Computed values

formula & space group & functional & remark & result \\
\hline
cubic CaF$_{2}$ & - & r2SCAN+U, at the ground state's structure & - & predicted position of the Eu(II) 5d state below the host CB edge 0.56 eV \\
CdK$_{2}$Pb & No. 63 & r2SCAN & - & heat of formation -0.28 eV atom⁻¹ \\
CaILaO$_{6}$ & No. 163 & PBE & - & ρ 4.90 g/cc; ΔE vs. competing phases -69 meV atom⁻¹; atomization energy per atom 4.79 eV atom⁻¹ \\
YAlGeO5 & Pbam & r2SCAN & - & calculated VBM–CBM gap 4.95 eV \\
RhRuS$_{3}$ & No. 155 & PBE & - & heat of formation -0.42 eV atom⁻¹ \\
Bi$_{4}$Pt$_{3}$Th$_{3}$ & No. 220 & r2SCAN+rVV10 & - & heat of formation -1.04 eV atom⁻¹ \\
Mg$_{3}$Y$_{5}$ & No. 123 & PBE & - & calculated VBM–CBM gap 0.00 eV \\
IS$_{2}$ & No. 50 & r2SCAN+D4 & - & net magnetic moment μ 0.00 μ_B/atom \\
FeMn$_{2}$NaO$_{4}$ & No. 82 & r2SCAN+U & - & ρ 3.97 g/cc; ΔE vs. competing phases 30 meV atom⁻¹ \\
K2NiF4-type F$_{4}$K$_{2}$Mg & - & PBEsol, quasi-harmonic to first order & - & orientationally averaged linear TEC α at room temperature (GGA-PBEsol) 27.1 ppm/K; mode-averaged Grüneisen parameter at room temperature calculated with the PBEsol functional 1.52; PBEsol temperature derivative of pressure at constant volume at room temperature 3.76 MPa/K \\
Au$_{2}$Br$_{7}$Rb & No. 5 & r2SCAN+rVV10 & - & heat of formation -0.53 eV atom⁻¹ \\
NaRbSe & No. 62 & r2SCAN+rVV10 & - & heat of formation -1.30 eV atom⁻¹ \\
As$_{5}$Cs$_{3}$O$_{9}$ & No. 157 & r2SCAN & - & net magnetic moment μ 0.00 μ_B/atom \\
As$_{2}$Se$_{2}$Te & No. 1 & HSE06 & - & calculated minimum direct energy gap 1.91 eV \\
Cl$_{6}$CoRu & No. 5 & r2SCAN+U & the magnetic order is undecided & site magnetic moment (max.) 2.65 μB; spontaneous magnetization 0.06 T; lowest energy among non-FM spin configurations, referenced to FM -9 meV per magnetic atom \\
Br$_{3}$SeW & No. 12 & r2SCAN+rVV10 & - & heat of formation -0.57 eV atom⁻¹ \\